Crystal & Space group & System & Theory & Remark & Result \\
\hline
Mo3S3Br & R-3 & neutral Mo vacancy, 28-atom cell, from the pure elements & DFT (LDA) & doubtful: it includes the strain energy of another functional's geometry & E_form 2.64 eV \\
L12 NbRu3 & Pm-3m & Hf substituting for Nb, 1 in 8 & AM05 & - & electronic DOS in a window of about ±0.4 eV centered on the Fermi energy 1.151 states/eV per atom \\
Sb2STe2 & - & two-dimensional crystal & DFT-HSE06 & doubtful & CBM depth below vacuum 4.39 eV \\
KNaMoO2F4 & P4/nmm & (100) surface, 12.0 Å film & DFT (LDA) & doubtful: it includes the strain energy of another functional's geometry & surface energy σ 0.14 J/m² \\
Hf2NbSnS8 & P2/m, #10 & two-dimensional crystal, 2L & rVV10 & - & cleavage energy E_cl 0.41 J/m² \\
Y2Cu2P3 & P-1, #2 & - & DFT-HSE06 & doubtful: the average over energy may be far from the value at the Fermi level itself, and can even change the other way & electronic DOS in a window of about ±0.4 eV centered on the Fermi energy 0.056 states/eV per atom \\
Ag4Al & C2/m, #12 & Zn_Ag, substitution level 1/24 & DFT-PBEsol & - & energy of substitution -0.06 eV \\
Sc3Pt2Au & P4/mmm, #123 & Cu_Pt, substitution level 1/8 & OFR2 & - & electronic DOS in a window of about ±0.4 eV centered on the Fermi energy 0.632 states/eV per atom \\
Mg2Eu & - & (10-10) film, about 11 Å thick, with Sr for the outermost Eu & DFT-PBEsol & - & mean NN distance 3.224 Å; thickness between the outermost atoms 9.200 Å; d_NN between a substituted site and the rest of the film 3.563 Å \\
Al6PAs5(010) & Cm, #8 & 12.0 Å thick & PET-OMAD-S (machine-learned potential) & - & surface energy σ 0.78 J/m² \\
K2TlBr3(001) & Immm, #71 & 20.9 Å thick & HSE12 & - & theoretical min. direct gap 4.787 eV \\
TaAs2 (tantalum diarsenide) & C2/m, #12 & (010) surface, 10.1 Å thick & DFT-PBEsol & - & E_vac − E_F 4.62 eV \\
CuCdHgAlS4 & I-4, #82 & - & DFT-r2SCAN & - & elastic constant C33 88.36 GPa; elastic constant C44 34.61 GPa; excess enthalpy over a mechanical mixture of I-4 CuHg2AlS4 and I-4 CuCd2AlS4 -0.328 meV/atom; Poisson's ratio (Hill) 0.346; longitudinal sound velocity v_l (polycrystalline) 4.539 km s⁻¹; polycrystalline shear wave velocity 2.203 km s⁻¹ \\
Zn3CdSSe2Te & Pm, #6 & - & Stillinger-Weber (force field) & - & cell volume per atom 24.7 Å³/atom \\
LiAcSbH & P3m1, #156 & neutral v_Ac, vs. pure elements, 32 atoms/cell & r²SCAN+D4 & - & E_form 7.45 eV \\
CaWO4 & C2/c & - & DFT-r2SCAN & - & cell parameter a 7.436 Å; b-axis lattice constant 11.36 Å; lattice constant c 5.257 Å \\
AgCu9(010) & C2/m, #12 & 3.6 Å thick & DFT-r2SCAN & - & surface energy σ 1.61 J/m² \\
karrooite (MgTi2O5) & Cmcm & Pt substituting for Ti, 1 in 12 & DFT-HSE06 & - & cell parameter a 3.740 Å; b-axis lattice constant 9.714 Å; lattice constant c 9.991 Å; average bond length at the dopant site (6 nearest neighbors) 1.996 Å; relative change in volume per atom 0.643 % \\
Ga5AlAs2Sb4 & Cm, #8 & neutral v_As (next to 4 Ga), vs. pure elements, 36 atoms/cell & vdW-DF2 & doubtful: it includes the strain energy of another functional's geometry & E_form 1.05 eV \\
Sc3InAl2N6 & Pm, #6 & - & mBEEF & - & theoretical largest gap near E_F 1.633 eV; theoretical E_LUMO − E_HOMO 1.633 eV \\
Sc2MoAl3 & R-3m, #166 & Hf_Sc, substitution level 1/16 & GAM & - & electronic DOS in a window of about ±0.4 eV centered on the Fermi energy 0.725 states/eV per atom \\
Pt4SSe5Te2 & Pm & neutral S-on-Pt antisite (next to 4 Se and 2 Te), 24-atom cell & OFR2 & - & electronic DOS in a window of about ±0.4 eV centered on the Fermi energy 0.254 states/eV per atom \\
HfZr3Sb2As2 & P3m1, #156 & - & optB86b-vdW & - & electronic DOS in a window of about ±0.4 eV centered on the Fermi energy 0.331 states/eV per atom \\
MoPd6Zn & P4/mmm & W substituting for Mo, 1 in 4 & DFT-r2SCAN & - & cell parameter a 3.889 Å; lattice constant c 7.769 Å; average bond length at the dopant site (12 nearest neighbors) 2.725 Å; relative change in volume per atom 0.001 % \\